PBEsol on HSE06 geometries gives the Au_{Si}–Ga_{Si} complex in diamond cubic elemental silicon (Fd-3m) (charge -1, spin 1/2, about Cs symmetry, nucleus: Si with 3 Si at 2.34 to 2.37 Å and 1 Ga at 2.39 Å, 4.49 Å from the atom with the most spin, mean of 2 alike) a net spin on the atom (in its Voronoi cell) of 0.021 electrons.
r2SCAN+rVV10 predicts that one Ar atom in non-crystalline Hf2Si2O5N2 (at one cell's bottleneck, in a ring of 3 Hf, 1 Si, 3 N and 1 O atoms, centred 2.22 Å from the nearest atom of the undisturbed glass, closest contact Ar to N 2.50 Å, at the transition state) (remark: a learned potential made the glass) has a harmonic wavenumber of the guest with the glass held still (highest mode) of 310 cm-1 and a harmonic wavenumber of the guest with the glass held still (2nd highest mode) of 260 cm-1.
transition-state theory with Eckart tunneling on r2SCAN-D4//ωB97X-D3(BJ) predicts that the addition channel of the gas-phase VOCl3 + Si2H6 reaction leading to V(SiH3O)(SiH3)Cl3 (remark: not checked against measurements; may be far slower at low pressure) has a log10 of the rate constant in cm³ molecule⁻¹ s⁻¹ (100 °C, high-pressure limit) of -32.1, a log10 of the rate constant in cm³ molecule⁻¹ s⁻¹ (200 °C, high-pressure limit) of -28.5, a log10 of the rate constant in cm³ molecule⁻¹ s⁻¹ (300 °C, high-pressure limit) of -26.1 and a log10 of the rate constant in cm³ molecule⁻¹ s⁻¹ (400 °C, high-pressure limit) of -24.4.
r2SCAN on HSE06 geometries gives Ni_{C} in cubic diamond (carbon) (charge -1, spin 3/2, about Td symmetry, nucleus: Ni with 4 C at 1.77 Å, part of the defect and with the most spin) (remark: transition-metal guests' couplings missed their lab check; much of the isotropic part may be the PAW potential's error; the orbital term is left out, and may be large) an isotropic ⁶¹Ni hyperfine coupling a of 31.3 MHz.
HSE06 ΔSCF on r2SCAN+rVV10 geometries predicts that a C atom (bonded to H, 2 C and Hf; one of 5 alike) of intact adsorbed HfCp(NMe2)3 on bare monoclinic-phase HfO2 (001) substrate (adsorbate coverage of 0.95 per nm²) (remark: not checked against measurements; the surface is metastable, as it has a lower form; partly dissociated, with a bond stretched by over 18%; a bond of the surface opens) has a core-level C 1s binding-energy shift (relative to C bonded to H, 2 C and Hf in gaseous HfCp(NMe2)3) of -0.35 eV.
HSE06 hybrid DFT predicts that an O vacancy with added NH near the interface of amorphous HfO2 on amorphous SiO2 (depth in a-HfO2 = 1.2 Å, relative to interface 1) (remark: one site in one model; the passivant doesn't stay bonded at the defect; its depth differs with its charge; this method missed its lab check) has an isotropic N-14 hyperfine coupling of the atom with the most spin (charge state +5) of 12.8 MHz.
PBEsol on r2SCAN geometries predicts that the recoil ejection of MoH from the surface of initially clean Mo(110) with 3.6 H atoms added per nm² (kick along the outward normal to the group MoH as a whole with ligands that it shared with its neighbours, which has 10 Mo-Mo and 2 H-Mo bonds to the surface and whose Mo lies 1.07 Å below the highest atom, 0.84 nm² cell at 0 K) (remark: the same calculation in r2SCAN missed its lab check on differences between elements' cohesive energies) has a frozen-atom removal energy (to take neutral MoH far away with every atom frozen) of 10.09 eV.
r2SCAN+rVV10 on rev-vdW-DF2 geometries gives an ordered monolayer of the amine C10H6F17N (R-NH2 → RNH2*, R = 1H,1H,2H,2H-perfluorodecyl) on bare Co(0001) (3.81 molecules per nm², 2 per cell) (remark: not checked against measurements) a reaction energy per molecule (from the uncoated surface and the gas, negative if favourable) of -1.86 eV and a work function of the uncoated surface of 5.12 eV.
PBEsol ΔSCF on r2SCAN+rVV10 geometries predicts that an F atom (in C5HF6O2; bonded to C; one of 6 alike) of reacted hexafluoroacetylacetone (enol) (split into C5HF6O2 (on Zn) and H (on O)) on fluorinated wurtzite ZnO(10-10), with 11.9 F per nm² (coverage 0.75 per nm²) (remark: its lab check passed, but had no case like this; the surface is metastable, as it has a lower form; other products may be lower) has a core-level F 1s binding energy (from the vacuum level of the adsorbate-free surface, calibrated to one measured line) of 693.80 eV.
r2SCAN meta-GGA gives an ordered alloy with Hf on 1 of 16 Ru sites in elemental ruthenium (P63/mmc) (charge-neutral Ru15Hf cell with P-6m2 symmetry, under [0001] uniaxial tensile stress, remaining stresses zero) (remark: run without spin, though a magnetic state lies lower at the highest stress) a distance between the Ru-Ru neighbours that the load stretches most (at 0% tensile strain) of 2.666 Å, a distance between the Ru-Ru neighbours that the load stretches most (at 1% tensile strain) of 2.683 Å, a distance between the Ru-Ru neighbours that the load stretches most (at 2.5% tensile strain) of 2.710 Å, a distance between the Ru-Ru neighbours that the load stretches most (at 5% tensile strain) of 2.758 Å, a distance between the Ru-Ru neighbours that the load stretches most (at 7.5% tensile strain) of 2.813 Å and a distance between the Ru-Ru neighbours that the load stretches most (at 10% tensile strain) of 2.921 Å.
r2SCAN meta-GGA predicts that the Be_{Al}–Ti_{Al} complex in 2H-aluminium nitride (most stable geometry for each charge state) (remark: not checked against measurements) has a relaxation volume (charge 0) of -1.8 Å³, a slope of the formation energy with tensile biaxial strain in the (001) plane (charge 0) of 4 meV/%, a slope of the formation energy with tensile strain under uniaxial stress along [100] (charge 0, minimum over orientations) of -3 meV/% and a slope of the formation energy with tensile strain under uniaxial stress along [100] (charge 0, maximum over orientations) of 3 meV/%.
r2SCAN meta-GGA predicts that Ru_{Cd} in cubic cadmium(II) telluride (spin state with total moment 3 μB for defect charge +1 and 4 μB for defect charge 0, metastable form of the defect at charge +1) (remark: a lower electronic state was found; from an extrapolated curve; such values missed their lab check) has a relaxation energy (charge +1, from the geometry of charge 0) of 0.17 eV and a Huang Rhys factor (charge +1, from the geometry of charge 0) of 23.
DD-RSH-CAM predicts that Rh on Zn's site in zinc-blende ZnS (F-43m) (remark: less sure for a partly filled d or f shell) has a transition level above valence band (+1/0) of 0.57 eV, a transition level below conduction band (+1/0) of 3.52 eV, a transition level above valence band (0/-1) of 2.86 eV and a transition level below conduction band (0/-1) of 1.24 eV.
r2SCAN ΔSCF on r2SCAN+rVV10 geometries predicts that an O atom (bonded to C, and to Cu of the surface) of intact adsorbed acetic acid on clean Cu2O(111) surface (adsorbate coverage of 0.81 per nm²) (remark: its lab check passed, but had no case like this; another termination may be more stable; the surface is metastable, as it has a lower form; includes a rearrangement of the slab) has a core-level O 1s binding energy (from the vacuum level of the adsorbate-free surface, calibrated to one measured line) of 538.02 eV, a core-level O 1s binding-energy shift (relative to the substrate's own line) of 2.29 eV, an initial-state part of the O 1s shift (relative to the substrate's own line) of 0.47 eV and a final-state (screening) part of the O 1s shift (relative to the substrate's own line) of 1.82 eV.
PBEsol ΔSCF on r2SCAN+rVV10 geometries predicts that an N atom (bonded to O and N) of intact adsorbed N2O on clean Al(111) surface (adsorbate coverage of 0.91 per nm²) (remark: not checked against measurements; at best metastable, as a reacted form is lower) has a core-level N 1s binding-energy shift (relative to N bonded to N and O in gaseous N2O, after adding the adsorbate-free surface's work function) of -9.38 eV.
r2SCAN meta-GGA predicts that the Mg_{Hf}–Y_{Zr} complex in hafnium zirconate (Pc) (ordered alloy, lowest-energy configuration for each charge state) (remark: not checked against measurements) has a relaxation volume (charge -1, Fermi level at the valence band top) of 7.2 Å³, a relaxation volume (charge -1, Fermi level at the conduction band bottom) of 5.2 Å³, a slope of the formation energy with tensile biaxial strain in the (001) plane (charge -1, Fermi level at the valence band top) of -125 meV/% and a slope of the formation energy with tensile strain under uniaxial stress along [100] (charge -1, Fermi level at the valence band top) of 14 meV/%.
r2SCAN+rVV10 with HSE06 band edges gives Ir_{Mo} in rhombohedral molybdenum(IV) sulfide (remark: spin-orbit coupling matters here, and is left out; less sure for a partly filled d or f shell) a transition level above valence band (+1/0) of 0.56 eV, a transition level below conduction band (+1/0) of 0.87 eV, a transition level above valence band (0/-1) of 0.83 eV and a transition level below conduction band (0/-1) of 0.60 eV.
r2SCAN meta-GGA predicts that Zn on Ga's site next to a vacancy of Ga in wurtzite GaN (P63mc) (net spin 3 μB at charge -1 and 2 μB at charge -2) (remark: the spin is unsure; the pair isn't bound at some charges; such values missed their lab check) has an emission width at 0 K (electron capture at charge -1) of 0.34 eV and an emission width at 0 K (hole capture at charge -2) of 0.33 eV.
r2SCAN-D4//ωB97X-D3(BJ) gives the gas-phase dissociative ionization e⁻ + VCl3(OSiMe3) → VCl2(OSiMe3) + Cl⁺ + 2 e⁻ (remark: not checked against measurements) a thermochemical threshold energy at 0 K of 16.59 eV.
r2SCAN meta-GGA predicts that interstitial S in Ni3Si (Pm-3m) (most stable site, S next to 6 Ni and 2 Si, S taken from H2S with release of H2) (remark: not checked against measurements; the small cell strains the interstitial, raising its energy) has a solution energy (without zero-point energy) of 4.43 eV and a solution energy (with zero-point energy) of 4.36 eV.
RPBE on rescaled r2SCAN geometries gives interstitial N in W2C (P-31m) (another low site, N takes a site of C and pushes that atom out, N next to 6 W and 1 C, host C displaced off the lattice sites, 0.23 Å from the nearest ideal C site) (remark: not checked against measurements; the lowest interstitial has a host atom off its site, which may take a high barrier to reach) a relative energy (above r2SCAN's most stable site, which has N next to 6 W, host C displaced off the lattice sites; without zero-point energy) of 0.07 eV.
DFT (PBEsol) predicts that layered hexagonal AlN alloyed with Sr and Zr (12.5% and 12.5% of the cation sublattice, respectively), flat layers imposed (zero external stress, random alloy modelled by one Al36Sr6Zr6N48 SQS) (remark: not checked against measurements) has a lattice constant a of 3.524 Å and a lattice constant c of 4.294 Å.
rev-vdW-DF2 gives MeCp-precovered Ir(211) (1.6 ligands/nm²) with adsorbed NH2NH (slab cell with a surface area of 1.82 nm²) (remark: this method missed its lab check on clean surfaces) a formation energy (against NH3(g) and H2(g)) of 0.34 eV.
r2SCAN molecular dynamics predicts that the recoil ejection of F from the surface of fluorinated monoclinic ZrO2(-111), with 18.0 F per nm² (kick along the outward normal to the F atom, which has 1 F-Zr bond to the surface and is outermost, 1.33 nm² cell at 0 K) (remark: not checked against measurements; from the kinematics of one elastic head-on hit from behind, so not a sputtering threshold) has a minimum He ion energy to give the threshold recoil of 12.3 eV, a minimum Ne ion energy to give the threshold recoil of 7.09 eV, a minimum Ar ion energy to give the threshold recoil of 8.10 eV, a minimum Kr ion energy to give the threshold recoil of 11.7 eV, a minimum Xe ion energy to give the threshold recoil of 16.0 eV and a minimum electron energy to give the threshold recoil of 58.0 keV.